Simulation summary

Formula  Symmetry  Theory  Result
chromium iron germanide (CrFe14Ge)  Cmmm  r²SCAN  mean atoms-in-molecules (AIM) basin volume for Cr 11.0 Å^3; mean atoms-in-molecules (AIM) basin volume for Fe 11.8 Å^3; mean atoms-in-molecules (AIM) basin volume for Ge 14.8 Å^3
Ca5Y  P4/mmm  r²SCAN  mean atoms-in-molecules (AIM) basin volume for Ca 35.3 Å^3; mean atoms-in-molecules (AIM) basin volume for Y 70.2 Å^3
MgSc3Zr2N6  C2/m  r²SCAN  mean atoms-in-molecules (AIM) basin volume for Mg 4.8 Å^3; mean atoms-in-molecules (AIM) basin volume for Sc 8.8 Å^3; mean atoms-in-molecules (AIM) basin volume for Zr 10.8 Å^3; mean atoms-in-molecules (AIM) basin volume for N 14.2 Å^3
thallium indium sulfide (TlInS2)  R-3m  r²SCAN  mean atoms-in-molecules (AIM) basin volume for Tl 28.8 Å^3; mean atoms-in-molecules (AIM) basin volume for In 15.4 Å^3; mean atoms-in-molecules (AIM) basin volume for S 26.4 Å^3
Ag3VCl2F6  C2/m  r²SCAN  mean atoms-in-molecules (AIM) basin volume for Ag 20.2 Å^3; mean atoms-in-molecules (AIM) basin volume for V 5.8 Å^3; mean atoms-in-molecules (AIM) basin volume for Cl 26.3 Å^3; mean atoms-in-molecules (AIM) basin volume for F 13.6 Å^3
lanthanum arsenide (LaAs2)  Cmce  r²SCAN+rVV10  mean atoms-in-molecules (AIM) basin volume for La 21.6 Å^3; mean atoms-in-molecules (AIM) basin volume for As 26.5 Å^3
strontium magnesium nickel hydride (SrMgNiH4)  P213  r²SCAN  mean atoms-in-molecules (AIM) basin volume for Sr 19.0 Å^3; mean atoms-in-molecules (AIM) basin volume for Mg 6.2 Å^3; mean atoms-in-molecules (AIM) basin volume for Ni 17.5 Å^3; mean atoms-in-molecules (AIM) basin volume for H 9.6 Å^3
intermetallic SrCaAl2  Amm2  r²SCAN  mean atoms-in-molecules (AIM) basin volume for Sr 23.2 Å^3; mean atoms-in-molecules (AIM) basin volume for Ca 18.1 Å^3; mean atoms-in-molecules (AIM) basin volume for Al 42.1 Å^3
Sn2SbO6  P42/mnm  r²SCAN  mean atoms-in-molecules (AIM) basin volume for Sn 10.5 Å^3; mean atoms-in-molecules (AIM) basin volume for Sb 11.5 Å^3; mean atoms-in-molecules (AIM) basin volume for O 13.5 Å^3
Ti5Pd4Cu  Pmmm  r²SCAN  mean atoms-in-molecules (AIM) basin volume for Ti 10.9 Å^3; mean atoms-in-molecules (AIM) basin volume for Pd 20.1 Å^3; mean atoms-in-molecules (AIM) basin volume for Cu 16.4 Å^3
scandium gold antimonide (Sc3Au3Sb4)  I-43d  r²SCAN  mean atoms-in-molecules (AIM) basin volume for Sc 12.3 Å^3; mean atoms-in-molecules (AIM) basin volume for Au 25.5 Å^3; mean atoms-in-molecules (AIM) basin volume for Sb 27.5 Å^3
Pt3CuGa  C2/c  r²SCAN  mean atoms-in-molecules (AIM) basin volume for Pt 17.2 Å^3; mean atoms-in-molecules (AIM) basin volume for Cu 9.9 Å^3; mean atoms-in-molecules (AIM) basin volume for Ga 10.0 Å^3
intermetallic La2PtAg  P21/m  r²SCAN  mean atoms-in-molecules (AIM) basin volume for La 23.8 Å^3; mean atoms-in-molecules (AIM) basin volume for Pt 31.7 Å^3; mean atoms-in-molecules (AIM) basin volume for Ag 28.4 Å^3
Tl3TiOF5  P1  r²SCAN  mean atoms-in-molecules (AIM) basin volume for Tl 29.1 Å^3; mean atoms-in-molecules (AIM) basin volume for Ti 6.8 Å^3; mean atoms-in-molecules (AIM) basin volume for O 15.6 Å^3; mean atoms-in-molecules (AIM) basin volume for F 14.7 Å^3
SrAcAgSe3  P21/m  r²SCAN+rVV10  mean atoms-in-molecules (AIM) basin volume for Ag 20.4 Å^3; mean atoms-in-molecules (AIM) basin volume for Sr 20.1 Å^3; mean atoms-in-molecules (AIM) basin volume for Ac 25.3 Å^3; mean atoms-in-molecules (AIM) basin volume for Se 37.0 Å^3
scandium rhodium silicide (Sc2Rh5Si)  Pbam  r²SCAN  mean atoms-in-molecules (AIM) basin volume for Sc 9.1 Å^3; mean atoms-in-molecules (AIM) basin volume for Rh 17.2 Å^3; mean atoms-in-molecules (AIM) basin volume for Si 11.6 Å^3
calcium platinum zinc germanide (CaPtZnGe2)  I-4m2  r²SCAN  mean atoms-in-molecules (AIM) basin volume for Ca 13.8 Å^3; mean atoms-in-molecules (AIM) basin volume for Pt 24.2 Å^3; mean atoms-in-molecules (AIM) basin volume for Zn 14.2 Å^3; mean atoms-in-molecules (AIM) basin volume for Ge 20.3 Å^3
C16H17BrN2O4  P-1  r²SCAN+rVV10  mean atoms-in-molecules (AIM) basin volume for C 8.7 Å^3; mean atoms-in-molecules (AIM) basin volume for H 6.4 Å^3; mean atoms-in-molecules (AIM) basin volume for O 14.7 Å^3; mean atoms-in-molecules (AIM) basin volume for N 13.3 Å^3; mean atoms-in-molecules (AIM) basin volume for Br 37.9 Å^3
intermetallic IrGa2  Cmcm  r²SCAN  mean atoms-in-molecules (AIM) basin volume for Ir 20.5 Å^3; mean atoms-in-molecules (AIM) basin volume for Ga 12.7 Å^3
nickel indium hafnium telluride (NiInHfTe3)  P21/m  r²SCAN+rVV10  mean atoms-in-molecules (AIM) basin volume for Ni 14.4 Å^3; mean atoms-in-molecules (AIM) basin volume for In 27.5 Å^3; mean atoms-in-molecules (AIM) basin volume for Hf 14.7 Å^3; mean atoms-in-molecules (AIM) basin volume for Te 35.1 Å^3
TiPd2In2  Pmmn  r²SCAN  mean atoms-in-molecules (AIM) basin volume for Ti 11.5 Å^3; mean atoms-in-molecules (AIM) basin volume for Pd 21.3 Å^3; mean atoms-in-molecules (AIM) basin volume for In 20.6 Å^3
PdBi2  I4/mmm  r²SCAN+rVV10  mean atoms-in-molecules (AIM) basin volume for Pd 19.0 Å^3; mean atoms-in-molecules (AIM) basin volume for Bi 27.4 Å^3
ytterbium palladium arsenide (YbPd2As2)  I4/mmm  r²SCAN  mean atoms-in-molecules (AIM) basin volume for Yb 16.7 Å^3; mean atoms-in-molecules (AIM) basin volume for Pd 18.4 Å^3; mean atoms-in-molecules (AIM) basin volume for As 19.7 Å^3
calcium ruthenium oxide (CaRuO3)  R-3c  r²SCAN  mean atoms-in-molecules (AIM) basin volume for Ca 11.5 Å^3; mean atoms-in-molecules (AIM) basin volume for Ru 10.5 Å^3; mean atoms-in-molecules (AIM) basin volume for O 11.7 Å^3